{"compound": "Mg2Ag5Zn5", "space_group": "C2/m", "system": "neutral Zn vacancy", "method": "r2SCAN+rVV10", "change of the net moment by a vacancy [μB]": 0.00}